| Formula | Space group | System | Theory | Remark | Result |
|---|---|---|---|---|---|
| MoW2Te2SSe3 | - | atomically thin sheet, ε_biax = +0.75% in plane | DFT (PBEsol) | - | hole mass (harmonic mean over directions) 0.504 m_e |
| AuPt | P4/mmm | - | SCAN | - | density of states within about 0.2 eV of the Fermi level 0.710 states/eV per atom; mean Fermi velocity 5.618 10⁵ m/s |
| Sc2SbFeO6 | No. 8 | - | PET-OMat-S (machine-learned potential) | - | shear modulus (Hill average) 24.78 GPa; Young's modulus (Hill average) 64.56 GPa; Poisson's ratio (Hill average) 0.302; longitudinal speed of sound in a polycrystal 4.906 km/s; transverse speed of sound in a polycrystal 2.611 km/s; elastic Debye temperature 340.4 K |
| Al3As2Sb | No. 156 | in the Ga3As2Sb lattice | SevenNet-l3i5 (machine-learned potential) | without LO-TO splitting | top optical phonon 366 cm⁻¹ |
| Ni3PtFe2Mn2 | No. 38 | +1% strain applied along the [100] axis | WC | - | density of states within about 0.2 eV of the Fermi level 0.868 states/eV per atom; spin polarisation near the Fermi level -33.45 %; largest spin moment on one atom 3.131 μB |
| spinel germanium nitride | - | - | HSE06@PBE | - | calculated band gap 3.34 eV |
| GeSi3O8 | No. 5 | -2% (001) biaxial strain | SevenNet-l3i5 (machine-learned potential) | - | volume 14.8 Å³ per atom |
| Ti4Hf3N7 | No. 166 | at 8 GPa | DFT (PBE) | - | volume 10.2 Å³ per atom |